Simulation summary

| Crystal | Space group | Functional | Linear birefringence (e-ray index minus o-ray index) |
|---|---|---|---|
| rock-salt KBr | Fm-3m | DFT-PBEsol | 0.000 |
| BaPbMo₂O₈ | I4̄ | DFT-PBEsol | -0.047 |
| α-cesium chloride | Pm3̄m | DFT (LDA) | 0.000 |
| ScAl₂N₃ | I4̄m2 | DFT-PBEsol | 0.033 |
| Al₄Sb₃As | P4̄3m | DFT (LDA) | 0.000 |